DFT results

LaCN2F (No. 63) was studied in MS1 (remark: doubtful: it includes the strain energy of another functional's geometry), where its formation enthalpy equals -1.7 eV per atom.
La2YLuO6 (Pm) was studied in MACE-MPA-0 (machine-learned potential), where its formation enthalpy equals -3.6 eV per atom.
Within DFT (r2SCAN), CuS2C2O6Cl6 (No. 2) (remark: doubtful: it includes the strain energy of another functional's geometry) is found to have a formation enthalpy of -0.7 eV per atom.
Ni6MnTa (No. 123) was studied in PET-OMat-S (machine-learned potential), where its formation enthalpy equals -0.2 eV per atom.
Fe5Co2Ni5 (C2/m) was studied in optPBE-vdW (remark: doubtful: it includes the strain energy of another functional's geometry), where its formation enthalpy equals 0.0 eV per atom.
Within RPA@PBEsol, Co3VB2 (No. 191) (remark: doubtful: it includes the strain energy of another functional's geometry) is found to have a formation enthalpy of -0.1 eV per atom.
Within PBEsol+D3(BJ), ZnCd5S3Se3 (No. 156) (remark: doubtful: it includes the strain energy of another functional's geometry) is found to have a formation enthalpy of -0.6 eV per atom.
Ni4LuMg (No. 216) was studied in DFT (LDA), where its formation enthalpy equals -0.4 eV per atom.
Na4SO5 (I4) was studied in DFT (LDA) (remark: doubtful: it includes the strain energy of another functional's geometry), where its formation enthalpy equals -1.8 eV per atom.
Within DFT (PBEsol), Al4NiSc2Ge2 (No. 139) is found to have a formation enthalpy of -0.6 eV per atom.
Al2Y6CN (No. 123) was studied in hybrid DFT (HSE06) (remark: doubtful: it includes the strain energy of another functional's geometry), where its formation enthalpy equals -0.8 eV per atom.
Within hybrid DFT (HSE06), Mg7SnS6Se2 (No. 156) is found to have a formation enthalpy of -1.3 eV per atom.
Within MS-PBEl, In7P2AsSb4 (No. 160) (remark: doubtful: it includes the strain energy of another functional's geometry) is found to have a formation enthalpy of -0.1 eV per atom.
SnInCu2 (No. 65) was studied in PET-OMat-S (machine-learned potential) (remark: doubtful: it relaxed to a cell whose proportions differ from the given one's by over 8%), where its formation enthalpy equals 0.2 eV per atom.
Within DFT (LDA), BiAlPd6 (No. 38) (remark: doubtful: it includes the strain energy of another functional's geometry) is found to have a formation enthalpy of -0.4 eV per atom.
Within DFT (LDA), Na4Y2ScInSe8 (C2/m) (remark: doubtful: it includes the strain energy of another functional's geometry) is found to have a formation enthalpy of -1.4 eV per atom.